Calculated properties

Q: What does r2SCAN meta-GGA give for MgV3Ru4 [P4/mmm, #123]?
A: The electronic density of states at the Fermi level N(EF) is 0.64 per eV per atom.

Q: What does r2SCAN meta-GGA give for TiPd12Bi3 [P4/mmm, #123]?
A: The electronic density of states at the Fermi level N(EF) is 0.73 per eV per atom.

Q: What does r2SCAN meta-GGA give for Sc3MgCo8 [R3m, #160]?
A: The electronic density of states at the Fermi level N(EF) is 1.07 per eV per atom.

Q: What does r2SCAN meta-GGA give for YAlSn [Cmcm]?
A: The electronic density of states at the Fermi level N(EF) is 0.32 per eV per atom.

Q: What does r2SCAN+rVV10 give for AgBiTe2 (silver bismuth ditelluride) [R-3m, #166]?
A: The electronic density of states at the Fermi level N(EF) is 0.036 per eV per atom.

Task: estimate the r2SCAN meta-GGA result for Y2HfRh5Ga2 [P4/mbm, #127].
Answer: electronic density of states at the Fermi level N(EF) 0.34 per eV per atom

Q: What does r2SCAN+rVV10 give for Y6VBi2 [P-62m, #189]?
A: The electronic density of states at the Fermi level N(EF) is 0.53 per eV per atom.

Task: estimate the r2SCAN meta-GGA result for AlTi4Se8 [F-43m].
Answer: electronic density of states at the Fermi level N(EF) 0.18 per eV per atom

Task: estimate the r2SCAN meta-GGA result for Nb9Te2S3 [P2_1/m, #11].
Answer: electronic density of states at the Fermi level N(EF) 0.49 per eV per atom

Q: What does r2SCAN meta-GGA give for K3Au5In [Imma, #74]?
A: The electronic density of states at the Fermi level N(EF) is 0.28 per eV per atom.

Q: What does r2SCAN meta-GGA give for Mg5Pd2ZnIn2 [P4/mbm, #127]?
A: The electronic density of states at the Fermi level N(EF) is 0.30 per eV per atom.

Task: estimate the r2SCAN meta-GGA result for Mg2Ir2PdZn5 [P4/mbm, #127].
Answer: electronic density of states at the Fermi level N(EF) 0.39 per eV per atom

Task: estimate the r2SCAN meta-GGA result for Ba3RhPt6B2 [R-3m, #166].
Answer: electronic density of states at the Fermi level N(EF) 0.39 per eV per atom

Q: What does r2SCAN+rVV10 give for Co2TaS3 [P21/m]?
A: The electronic density of states at the Fermi level N(EF) is 0.028 per eV per atom.

Task: estimate the r2SCAN meta-GGA result for SrIr2Sb2 [C2/m, #12].
Answer: electronic density of states at the Fermi level N(EF) 0.34 per eV per atom

Q: What does r2SCAN meta-GGA give for Ag2InGa2 [C2/m, #12]?
A: The electronic density of states at the Fermi level N(EF) is 0.31 per eV per atom.